DFT results

Y<sub>2</sub>Cu<sub>2</sub>O<sub>2</sub>SeS (space group Imma) | HSE | formation energy -2.19 eV/atom
LiCN4H2O (space group P-1) | HSE12 | calculated band gap 5.99 eV
IrCuZnGa, slab cut parallel to the (100) plane, thickness ≈ 10 Å, Au substituted for the outermost Cu | GGA-PBEsol | mean distance to the nearest neighbour 2.568 Å | height between the outermost atoms 8.513 Å | distance from a replaced site to the nearest atom of the rest of the film 2.575 Å
MgY<sub>2</sub>Sc (space group P4mm) | PET-OMat-S (machine-learned potential) | formation energy 0.00 eV/atom
CoNi<sub>6</sub>Cu (space group P4/mmm), Pd<sub>Ni</sub> defect (next to 4 Co and 8 Ni), 1-in-24 replacement | GGA-PBEsol | density of states within about 0.4 eV of the Fermi level 1.267 states/eV per atom | spin polarisation near the Fermi level -62.25 % | net spin moment of the cell 20.84 μB | largest spin moment on one atom 1.790 μB
Nb3MoRu (space group Cmcm), (110) surface, 8.7 Å film | r²SCAN+SOC | work function 3.89 eV
Sc6Sb2As3Te (space group C2/m), neutral Sc interstitial, 36-atom cell | optB88-vdW | density of states within about 0.4 eV of the Fermi level 0.442 states/eV per atom
Ti<sub>2</sub>Mo<sub>2</sub>Rh (space group I4/mmm), (110) surface plane, d<sub>slab</sub> = 4.4 Å | r²SCAN+SOC | density of states within about 0.2 eV of the Fermi level 1.242 states/eV per atom
AgIn3 (space group P-6m2), (11-20) surface, 9.7 Å film | HSE (remark: doubtful: it includes the strain energy of another functional's geometry) | surface energy 0.30 J/m2
RhPt<sub>2</sub>Bi<sub>4</sub>, slab cut parallel to the (001) plane, roughly 12 angstroms thick, using the ordered phase's crystallographic axes, outermost bismuth atoms replaced by tin | HSE | calculated band gap 0.00 eV
Ba<sub>2</sub>Ag<sub>6</sub>In (space group P-3m1), (10-10) surface plane, d<sub>slab</sub> = 10.9 Å | r²SCAN | density of states within about 0.2 eV of the Fermi level 0.390 states/eV per atom
Sc<sub>2</sub>Pt<sub>2</sub>In (space group P4/mbm), (101) surface plane, d<sub>slab</sub> = 12.1 Å | BEEF-vdW (remark: doubtful: it includes the strain energy of another functional's geometry) | surface energy 1.33 J/m2